[r²SCAN+U] LiGaGe₂O₆ (space group C2/c, #15): shear modulus = 60 GPa, Young's modulus = 153 GPa